{"compound": "trigonal C2 Hf3 Mo1 Si2", "space_group": "P3m1", "system": "Mo_{Hf}⁰ (site 3 of 3), 32 atoms/cell", "method": "DFT (r2SCAN)", "average outward breathing displacement of the defect's nearest neighbours [Å]": -0.011, "maximum atomic displacement in the host lattice [Å]": 0.225}
{"compound": "orthorhombic In2GaP3 (indium gallium phosphide)", "space_group": "Pmm2", "system": "As_{P} (site 4 of 4), 1 of 12 replaced", "method": "vdW-DF-C09", "remark": "doubtful: it includes the strain energy of another functional's geometry", "energy of substitution [eV]": 0.05}
{"compound": "tetragonal Ti-Ta compound Ti8Ta", "space_group": "I4/mmm", "method": "DFT (r2SCAN)", "E_form [eV/atom]": 0.08}
{"compound": "orthorhombic ordered Cd0.5Zn1.5SiO4", "space_group": "Imm2", "system": "Sn_{Si}, 1 of 4 replaced", "method": "DFT (LDA)", "remark": "doubtful: it includes the strain energy of another functional's geometry", "energy of substitution [eV]": 3.11}
{"compound": "trigonal ordered Cd0.5Hg0.5S0.5Se0.5", "space_group": "P3m1", "system": "(11-20) slab, thickness t = 8.5 Å", "method": "DFT (r2SCAN)", "mean distance to the closest neighbouring atom [Å]": 2.540, "separation of the film's two opposite outermost atomic planes [Å]": 7.059, "shortest interatomic distance d_min [Å]": 2.468}
{"compound": "rhombohedral KLi2As (potassium lithium arsenide)", "space_group": "R-3m", "method": "hybrid DFT (HSE06)", "E_form [eV/atom]": -0.67}
{"compound": "Na3HoCl6", "space_group": "P21/c", "system": "(001) surface, 20.1 Å film", "method": "DFT (PBEsol)", "mean distance to the closest neighbouring atom [Å]": 2.643, "separation of the film's two opposite outermost atomic planes [Å]": 20.08, "shortest interatomic distance d_min [Å]": 2.553}
{"compound": "monoclinic LaRuSi2 (lanthanum ruthenium silicide)", "space_group": "P21/m", "system": "(010) slab, thickness t = 8.2 Å", "method": "vdW-DF2", "work function φ [eV]": 3.92}
{"compound": "trigonal ordered Ga0.5Al0.5As", "space_group": "P-3m1", "method": "DFT (r2SCAN)", "volume [A^3/atom]": 18.7}
{"compound": "trigonal Ca2In2S5 (calcium indium sulfide)", "space_group": "P-3m1", "system": "sheet, 1 monolayer", "method": "rSCAN", "electron affinity χ [eV]": 4.59}
{"compound": "orthorhombic Ta-Nb-Mo compound TaNb2Mo9", "space_group": "Immm", "method": "PET-OMAD-S (machine-learned potential)", "volume [A^3/atom]": 15.8}
{"compound": "monoclinic MgCd3Zn2Te6 (magnesium cadmium zinc telluride)", "space_group": "Cm", "method": "DFT (PBEsol)", "reciprocal of the direction-averaged inverse hole effective mass [m_0]": 0.227}
{"compound": "orthorhombic CaSn3S4 (calcium tin sulfide)", "space_group": "Cmmm", "system": "P_{S} (next to 2 Ca and 4 Sn), 1 of 16 replaced", "method": "DFT (PBEsol)", "energy of substitution [eV]": 1.41}
{"compound": "tetragonal Br4 I2 K2 Ta1", "space_group": "I4/mmm", "method": "TM", "volume [A^3/atom]": 33.4}
{"compound": "Fe4Pt4Ni", "space_group": "I4/mmm", "system": "(100) surface, 8.1 Å film", "method": "HISS", "remark": "doubtful: it includes the strain energy of another functional's geometry", "surface energy σ [J m-2]": 2.13}
{"compound": "tetragonal V-Cu-Al compound VCuAl", "space_group": "P4/nmm", "method": "DFT (PBEsol)", "remark": "without LO-TO splitting", "highest Γ-point phonon frequency [cm⁻¹]": 327}